Simulation summary

At the HSE06 ΔSCF on r2SCAN geometries level, O on N's site next to S on N's site in BN in F-43m (charge 0, atom: B with 2 N at 1.51 Å, 1 B at 1.68 Å and 1 S at 1.92 Å, 1.9 Å from the defect) (remark: such values missed their lab check, which had only other elements) shows a ΔBE(B 1s) vs. defect-free bulk of -1.82 eV.